Computed values

formula & space group & case & method & remark & result \\
\hline
Zr$_{6}$CN$_{2}$ & P-31m & (10-10) facet, 4.9 Å thick film & r2SCAN meta-GGA & - & surface energy 1.99 J/m2 \\
MgPt8 & I4/mmm & - & PET-OMAD-S (machine-learned potential) & - & bulk modulus 241 GPa \\
WAlO$_{4}$ & C2/m & Ge on the Al site, 1 in every 6 substituted & r2SCAN-L & - & net spin moment of the cell 1 μB; largest spin moment on one atom 0.320 μB \\
NiSiO$_{3}$ (nickel metasilicate) & C2/c & (001) facet, 7.3 Å thick film & optB88-vdW & doubtful: the cells may differ in a second way, such as a distortion that only some of them made, so their differences needn't come from the stated change & computed band gap 0.24 eV \\
Ti$_{4}$Cu$_{3}$Al & P4mm & neutral Ti-site vacancy (site 3 of 4), 32-atom supercell & HSE12s & - & density of states within about 0.4 eV of the Fermi level 0.463 states/eV per atom \\
MnNi$_{14}$Sn & P4/mmm & neutral O in an interstitial position, 32-atom supercell & DFT (PBEsol) & - & largest shift of a host atom 0.268 Å \\
Ge$_{3}$AsP$_{2}$ & C2/m & Sb on the Ge site (next to 1 Ge and 3 P), 1 in every 18 substituted & DFT-LDA & doubtful: it includes the strain energy of another functional's geometry & substitution energy 1.03 eV \\
Ni$_{5}$SnSe$_{2}$ & I4/mmm & - & TM & - & density of states within about 0.2 eV of the Fermi level 0.606 states/eV per atom \\